1. low-density a-InGaZnO4 model with ρ = 5.24 g·cm⁻³, O atom (bonded to 2 Ga and 1 Zn; to 2 Ga and 2 Zn without the defect; 3.66 Å from the defect) at interstitial H (charge +1; as a hydroxyl; nearest metals Ga at 2.5 Å, Zn at 2.5 Å, Zn at 2.9 Å, In at 3.1 Å and In at 3.4 Å): HSE06 on r2SCAN geometries (remark: such values missed their lab check; a learned potential made the glass) quadrupole coupling C_Q of ¹⁷O 5.23 MHz